Computed values

Calculations on Ga6PSb4As [C2, No. 5] with PET-OMat-S (machine-learned potential) yield a B0 of 50 GPa.
With HSE06, we obtain for the (100) surface of gamma-TeO2 [P212121] (10.7 Å film) a calculated band gap Eg of 3.9 eV. As measured, bulk TeO2 (α, P41212) has an optical gap of 3.75 eV.
With vdW-DF3-opt1, we obtain for a neutral zinc-on-gallium antisite (ZnGa) in BaZnGa [P6_3/mmc, No. 194] (24-atom cell, from the pure elements) (remark: doubtful: it includes the strain energy of another functional's geometry) a ΔEf of 0.5 eV.
With HISS, we obtain for a neutral aluminum vacancy (Vac_Al) in V6Al2C [Immm, No. 71] (36-atom cell) a D(E) averaged from about 0.4 eV below to about 0.4 eV above EF of 0.351 states/eV per atom.
Calculations on Sc3InN2 [P6_3/mmc, No. 194] with PET-OMAD-S (machine-learned potential) yield a B0 of 121 GPa.
With LDA, we obtain for silver at the hafnium position (AgHf) in cotunnite hafnium(IV) oxide (12.5% Ag) a total magnetization of the cell of 0.998 μ_B and a max. atomic spin moment ms of 0.250 μ_B.
Calculations on Cu2SiO3 [Cmc2_1, No. 36] with PBEsol (remark: doubtful: it relaxed to a cell whose proportions differ from the given one's by over 8%; without LO-TO splitting) yield a highest-frequency Γ mode without LO–TO splitting of 1013 cm^-1.
With r2SCAN, we obtain for Mn6SiGeC2 [I-42m, No. 121] a calculated band gap Eg of 0.0 eV.
With HSE06, we obtain for MgHgZn2Se4 [Cm] a lattice parameter along the a axis of 15.46 Å, a lattice parameter b of 4.154 Å, a lattice parameter c of 7.160 Å, a D_calc of 5.474 g/cm³, an average nearest-neighbor distance ⟨dNN⟩ of 2.509 Å and a conventional unit cell angle β of 117.6 °.
Calculations on a (010)-oriented Hf6CN5 surface [Cmmm, No. 65] (13.6 Å film) with WC yield an electron work function of 2.1 eV.
Calculations on iron at the molybdenum position (Fe_Mo) (next to 2 Mo and 6 V) in V3Mo4 [R-3, No. 148] (1 in 16) with r2SCAN yield a lattice parameter along the a axis of 11.45 Å, a lattice parameter c of 5.300 Å, an average distance from the dopant site to its 8 nearest neighbors of 2.628 Å and a volume change per atom of -1.208 %.
Calculations on a neutral Pt-on-Rh antisite (site 1 of 2) in RuRh2Pt [I-4m2] (32-atom cell, from the pure elements) with HSE06 (remark: doubtful: it includes the strain energy of another functional's geometry) yield a ΔEf of -0.2 eV.
With r2SCAN+SOC, we obtain for a (010)-oriented Ga2Al2NP3 surface [Cm, No. 8] (9.1 Å film) an electron affinity (EA) of 4.2 eV.
With r2SCANh, we obtain for Cr substituting for Si in β-cristobalite SiO2 [I-42d] (1 in 16) a calculated largest eigenvalue gap in the neighborhood of the Fermi level of 3.546 eV, a calculated electronic gap between occupied and empty levels of 3.546 eV, a total magnetization of the cell of 2 μ_B and a max. atomic spin moment ms of 1.826 μ_B. Experiment gives undoped SiO2 (quartz, P3121) a band gap of 9.0 eV (approximate).
With PET-OMat-S (machine-learned potential), we obtain for Nb16CuPt [Cmmm, No. 65] a Hill shear modulus of 36.14 GPa, a VRH-averaged elastic modulus E of 101.4 GPa, a largest normal-mode wavenumber at the simulation cell's Brillouin-zone center of 220.2 cm^-1, an alloy formation enthalpy from the Fmmm parent compounds Nb8Pt and Nb8Cu of 0.764 meV atom⁻¹, a Hill-averaged Poisson ratio of 0.403 and a speed of sound (longitudinal, polycrystalline) of 4.964 km/s.
With r2SCAN, we obtain for a (101)-oriented CaPd4In2 surface [I4/mcm, No. 140] (11.6 Å film) an average nearest-neighbor distance ⟨dNN⟩ of 2.721 Å, a slab thickness between the outermost nuclei of 11.09 Å and a shortest interatomic distance of 2.622 Å.